Simulation summary

Li$_3$Au (Fm$\bar{3}$m, #225); PBE+D3 (remark: without LO-TO splitting); highest optical phonon frequency at Γ: 416 1/cm
anti-CdI2-type CTa$_2$; MACE-MPA-0 (machine-learned potential) (remark: without LO-TO splitting); highest optical phonon frequency at Γ: 574 1/cm
W$_4$N$_3$ (I4/mmm, #139); MACE-MPA-0 (machine-learned potential) (remark: without LO-TO splitting); highest optical phonon frequency at Γ: 561 1/cm
ZrSiC2 (P63mc); DFT-r2SCAN (remark: without LO-TO splitting); highest optical phonon frequency at Γ: 844 1/cm
HgBa2CdO4 (P4/mmm); SevenNet-l3i5 (machine-learned potential) (remark: without LO-TO splitting); highest optical phonon frequency at Γ: 576 1/cm
HgO (P3$_2$21, #154), uniaxial [1$\bar{1}$00] strain of +0.75%; PBE+D3(BJ) (remark: without LO-TO splitting); highest optical phonon frequency at Γ: 552 1/cm
ThAu$_2$ (P6/mmm, #191), at 3 GPa; SevenNet-0 (machine-learned potential) (remark: without LO-TO splitting); highest optical phonon frequency at Γ: 126 1/cm
chalcopyrite CuGaSe2 (I-42d), +0.5% uniaxial strain along [001]; DFT-PBEsol (remark: without LO-TO splitting); highest optical phonon frequency at Γ: 244 1/cm [lab value: unstrained CuGaSe2 (chalcopyrite, I-42d): highest zone-centre phonon 273 cm⁻¹ (single crystal, E mode, Raman)]